r2SCAN gives gallium sesquioxide [R-3, no. 148] a computed Eg (direct) of 3.760 eV. Experimentally, Ga2O3 (β, C2/m) has a smallest direct gap of 4.9 eV (ARPES).
HSE06 predicts that CaHN [I4mm, no. 107] has a computed Eg (direct) of 3.477 eV.
HSE06 predicts that Cu2Ga2SO3 [Cm] (on the lattice of Cu2In2SO3) has a computed Eg (direct) of 1.817 eV.
r2SCAN+D3(BJ) predicts that K2MgH3F [Immm, no. 71] ((001) in-plane biaxial strain of +2%, no out-of-plane cell relaxation) has a computed Eg (direct) of 4.462 eV.
HSE06 predicts that CaBeZn2O4 [I-42m] has a computed Eg (direct) of 3.923 eV.
HISS+SOC gives In5PAsSb3 [Imm2] (at 1 GPa) a computed Eg (direct) of 0.568 eV.
HSE06 gives cuprite (red copper oxide) (biaxially strained by -1.5% in the (111) plane) a computed Eg (direct) of 1.993 eV. In the lab, unstrained Cu2O (Pn-3m) shows a band gap of 2.17 eV (300 K, direct).
HISS predicts that Rb2TlGaSe6 [Cm, no. 8] (in the unit cell of K2TlGaSe6) has a computed Eg (direct) of 0.960 eV.